With B2GP-PLYP-D3(BJ)//ωB97X-D3(BJ), we obtain for gas-phase NCO⁺ formation via e⁻ + SiCl2(NCO) → SiCl2 + NCO⁺ + 2e⁻ (remark: not checked against measurements) an E_th (thermochemical, 0 K) of 15.02 eV.
With PBE0-D3(BJ)//ωB97X-D3(BJ), we obtain for O⁻ formation from gaseous ReO2F by electron-induced ion-pair dissociation, leaving ReOF⁺ (remark: not checked against measurements) an E_th (thermochemical, 0 K) of 14.46 eV.